Calculated properties

r2SCAN+rVV10 gives layered hexagonal GaN co-doped with 16.7 cat% Ca and 16.7 cat% Hf, held flat (ε_xx = ε_yy = -2% referred to the wurtzite phase's (0001) plane, one SQS realization, Ga32Ca8Hf8N48) a crystal volume per cation-sublattice site of 25.15 Å^3, a c/a ratio of 1.645 and a mean in-plane stress (tensile positive) of -16.7 GPa. r2SCAN+rVV10 gives polar o-ZrO2 with 6.25% of the cations replaced by Er and 1.56% of the O sites left vacant as compensation (film orientation (111), biaxial strain +2%, one Zr30Er2O63 SQS, switching path: uniform, via tetragonal) (remark: 4f levels left out) a transition-state cell volume normalised by the number of cation sites of 34.79 Å^3 and a calculated energy gap (at the transition state) of 4.06 eV. r2SCAN+rVV10 predicts that w-GaN:In with In at 16.7% of cation sites ((0001) film with ε_xx = ε_yy = 0% in the film plane, one Ga40In8N48 SQS supercell, all dipoles reversed together via the layered hexagonal structure) has a transition-state cell volume normalised by the number of cation sites of 23.48 Å^3, a transition-state c/a ratio of 1.600 and a calculated energy gap (at the transition state) of 1.98 eV. r2SCAN+rVV10 gives layered hexagonal GaN co-doped with 8.33 cat% Mg and 8.33 cat% Zr, held flat (ε_xx = ε_yy = +2% referred to the wurtzite phase's (0001) plane, one SQS realization, Ga40Mg4Zr4N48) a crystal volume per cation-sublattice site of 22.61 Å^3, a c/a ratio of 1.457 and a mean in-plane stress (tensile positive) of -8.3 GPa. r2SCAN+rVV10 predicts that S-substituted polar orthorhombic Hf0.5Zr0.5O2 (Pca2_1) with S on 1.56% of the anion sites (no applied stress, Hf16Zr16O63S quasirandom supercell (one configuration), homogeneous reversal via polar-spacer layer interchange) (remark: another path to the same state is lower) has a transition-state cell volume normalised by the number of cation sites of 35.97 Å^3 and a calculated energy gap (at the transition state) of 4.28 eV. r2SCAN+rVV10 predicts that wurtzite Al0.75Sc0.25N with substitutional Ti (8.33% of cations) and substitutional C (8.33% of anions) (zero stress, single Al32Sc12Ti4C4N44 SQS, lowest-energy unconstrained switching path found, 48 f.u. reversed) has a transition-state cell volume normalised by the number of cation sites of 23.04 Å^3, a transition-state c/a ratio of 1.501 and a calculated energy gap (at the transition state) of 2.56 eV. r2SCAN+rVV10 predicts that o-Hf0.5Zr0.5O2 (Pca2₁, polar) with 3.12% of O sites vacant and uncompensated (film orientation (111), biaxial strain 0%, one Hf16Zr16O62 SQS, switching path: uniform, via tetragonal) has a transition-state cell volume normalised by the number of cation sites of 33.41 Å^3 and a calculated energy gap (at the transition state) of 1.36 eV. r2SCAN+rVV10 gives polar o-Hf0.5Zr0.5O2 with 18.8% of the cations replaced by Tb and 4.69% of the O sites left vacant as compensation (fully relaxed, single Hf13Zr13Tb6O61 SQS) (remark: the polar phase is strongly distorted; a more distorted form of the stress-free polar phase is lower) a crystal volume per cation-sublattice site of 34.65 Å^3 and a mean polar displacement of the anions from their fluorite sites of 0.185 angstrom. r2SCAN+rVV10 predicts that zinc-blende-type ZnO alloyed with La, with cation-site fractions of 8.33% La and 4.17% compensating vacancies (fully relaxed, single Zn42La4O48 SQS) has a crystal volume per cation-sublattice site of 24.13 Å^3. r2SCAN+rVV10 predicts that polar orthorhombic (Pca21) HfO2 with Al on 12.5% of the cation sites and compensating vacancies on 3.12% of the O sites ((001) film at 0% biaxial strain, one quasi-random Hf28Al4O62 cell, uniform polarization reversal with the polar and spacer layers swapping roles) (remark: a more distorted form of the stress-free polar phase is lower) has a transition-state cell volume normalised by the number of cation sites of 32.88 Å^3 and a calculated energy gap (at the transition state) of 4.43 eV. r2SCAN+rVV10 gives cubic zinc-blende AlN with 8.33% of the cations substituted by Li and 8.33% by V (fully relaxed, single Al40Li4V4N48 SQS) (remark: an electronic state is unsure) a crystal volume per cation-sublattice site of 21.07 Å^3. r2SCAN+rVV10 predicts that w-ZnS:Cd with Cd at 16.7% of cation sites (zero stress, single Zn40Cd8S48 SQS, lowest-energy unconstrained switching path found, 48 f.u. reversed) has a transition-state cell volume normalised by the number of cation sites of 41.42 Å^3, a transition-state c/a ratio of 1.639 and a calculated energy gap (at the transition state) of 2.48 eV. r2SCAN+rVV10 gives Hf0.5Zr0.5O2 (polar orthorhombic, No. 29) doped with La on 3.12% of cation sites and H on 1.56% of anion sites (fully relaxed, single Zr16Hf15LaO63H SQS) a crystal volume per cation-sublattice site of 33.81 Å^3 and a mean polar displacement of the anions from their fluorite sites of 0.283 angstrom. r2SCAN+rVV10 predicts that B1-phase Zn0.67Mg0.33O with Y occupying 12.5% of the cation sites and 6.25% of the cation sites vacant for charge compensation (fully relaxed, single Zn23Mg16Y6O48 SQS) has a crystal volume per cation-sublattice site of 20.24 Å^3. r2SCAN+rVV10 gives antipolar o-HfO2 (Pbca) with 3.12% of cation sites occupied by Sc and 3.12% by P (fully relaxed, single Hf30ScPO64 SQS) a crystal volume per cation-sublattice site of 33.01 Å^3. r2SCAN+rVV10 gives the P21/c monoclinic phase of ZrO2 with Sn dopants occupying 6.25% of cation sites (epitaxial constraint: polar phase (111), biaxial strain 0%, orientation of lowest energy for this phase, 1 SQS, Zr30Sn2O64) (remark: the monoclinic phase is strongly distorted) a crystal volume per cation-sublattice site of 35.57 Å^3 and a mean in-plane stress (tensile positive) of 2.6 GPa. r2SCAN+rVV10 predicts that layered hexagonal Al0.67Sc0.33N co-doped with 4.17 cat% Zn and 4.17 cat% Si, held flat (fully relaxed, single Al28Sc16Si2Zn2N48 SQS) has a crystal volume per cation-sublattice site of 21.82 Å^3 and a c/a ratio of 1.249. r2SCAN+rVV10 predicts that polar o-HfO2 with 12.5% of the cations replaced by Sc and 3.12% of the O sites left vacant as compensation (film orientation (111), biaxial strain -2%, one Hf28Sc4O62 SQS, switching path: uniform, via tetragonal) (remark: includes an atom's hop to another site; the tetragonal structure is distorted) has a transition-state cell volume normalised by the number of cation sites of 32.46 Å^3 and a calculated energy gap (at the transition state) of 4.39 eV. r2SCAN+rVV10 gives wurtzite AlN with Mg on 16.7% of the cation sites and Si on 16.7% of the cation sites ((0001) film at +2% biaxial strain, one quasi-random Al32Mg8Si8N48 cell, lowest unconstrained path found for polarization reversal in 48 formula units) a transition-state cell volume normalised by the number of cation sites of 21.67 Å^3, a transition-state c/a ratio of 1.558 and a calculated energy gap (at the transition state) of 3.23 eV. r2SCAN+rVV10 gives tetragonal (P42/nmc) Hf0.5Zr0.5O2 co-doped with 6.25 at.% Ba and 6.25 at.% W (cation basis) (fully relaxed, single Hf14Zr14Ba2W2O64 SQS) (remark: the tetragonal cell is distorted, and is tetragonal only on average) a crystal volume per cation-sublattice site of 34.51 Å^3. r2SCAN+rVV10 predicts that layered hexagonal (held flat) GaN with Zn on 6.25% of the cation sites and W on 2.08% of the cation sites (stress-free, one quasi-random Ga44Zn3WN48 cell) has a crystal volume per cation-sublattice site of 22.35 Å^3 and a c/a ratio of 1.426. r2SCAN+rVV10 predicts that cubic zinc-blende AlN with 12.5% of the cations substituted by Ga and 12.5% by Gd (fully relaxed, single Al36Ga6Gd6N48 SQS) has a crystal volume per cation-sublattice site of 22.72 Å^3. r2SCAN+rVV10 gives La-substituted Pbca HfO2 (antipolar orthorhombic), La/(all cations) = 6.25%, compensating O vacancy site fraction = 1.56% (epitaxial constraint: polar phase (001), biaxial strain +1%, orientation of lowest energy for this phase, 1 SQS, Hf30La2O63) a crystal volume per cation-sublattice site of 33.78 Å^3 and a mean in-plane stress (tensile positive) of 2.7 GPa. r2SCAN+rVV10 gives polar o-Hf0.5Zr0.5O2 with 3.12% of the cations replaced by Sr and 1.56% of the O sites left vacant as compensation (epitaxial constraint: polar phase (001), biaxial strain -1%, orientation of lowest energy for this phase, 1 SQS, Zr16Hf15SrO63) a crystal volume per cation-sublattice site of 33.31 Å^3 and a mean in-plane stress (tensile positive) of -4.6 GPa. r2SCAN+rVV10 predicts that centrosymmetric orthorhombic (Pbcn) HfO2 with Ba dopants on 6.25% of the metal sites and dopant-compensating vacancies on 3.12% of the O sites (epitaxial constraint: polar phase (111), biaxial strain +2%, orientation of lowest energy for this phase, 1 SQS, Hf30Ba2O62) has a crystal volume per cation-sublattice site of 35.95 Å^3 and a mean in-plane stress (tensile positive) of 3.1 GPa. r2SCAN+rVV10 gives wurtzite AlN with Sr on 8.33% of the cation sites and Hf on 8.33% of the cation sites (stress-free, one quasi-random Al40Sr4Hf4N48 cell, lowest unconstrained path found for polarization reversal in 48 formula units) a transition-state cell volume normalised by the number of cation sites of 23.23 Å^3, a transition-state c/a ratio of 1.611 and a calculated energy gap (at the transition state) of 2.65 eV. r2SCAN+rVV10 gives antipolar o-ZrO2 (Pbca) with 3.12% of cation sites occupied by Ge and 3.12% by Ti (fully relaxed, single Zr30GeTiO64 SQS) a crystal volume per cation-sublattice site of 33.28 Å^3. r2SCAN+rVV10 predicts that layered hexagonal ZnO co-doped with 8.33 cat% Na and 8.33 cat% Sc, held flat (fully relaxed, single Zn40Na4Sc4O48 SQS) has a crystal volume per cation-sublattice site of 23.04 Å^3 and a c/a ratio of 1.284. r2SCAN+rVV10 predicts that polar orthorhombic (Pca21) ZrO2 ((011) film at 0% biaxial strain, uniform polarization reversal with oxygen crossing the cation planes, through Pbcm) has a transition-state cell volume normalised by the number of cation sites of 33.09 Å^3 and a calculated energy gap (at the transition state) of 4.52 eV. r2SCAN+rVV10 predicts that polar o-Hf0.5Zr0.5O2 with 3.12% of the cations replaced by Mg and 1.56% of the O sites left vacant as compensation ((001) film, ε_xx = ε_yy = +1%, single SQS cell (Zr16Hf15MgO63), lowest unconstrained switching pathway found, 32 f.u. switched) (remark: the saddle is unconfirmed) has a transition-state cell volume normalised by the number of cation sites of 34.34 Å^3 and a calculated energy gap (at the transition state) of 4.15 eV. r2SCAN+rVV10 gives tetragonal (P42/nmc) ZrO2 co-doped with 9.38 at.% Ga and 9.38 at.% V (cation basis) (fully relaxed, single Zr26Ga3V3O64 SQS) (remark: the tetragonal cell is distorted, and is tetragonal only on average) a crystal volume per cation-sublattice site of 33.53 Å^3. r2SCAN+rVV10 gives AlN (wurtzite), O content 6.25% of anion sites, compensating cation vacancies 2.08% of cation sites ((0001) film at -2% biaxial strain, Al47N45O3 cell, uniform polarization reversal through the layered hexagonal structure) a transition-state cell volume normalised by the number of cation sites of 18.02 Å^3, a transition-state c/a ratio of 1.479 and a calculated energy gap (at the transition state) of 4.38 eV.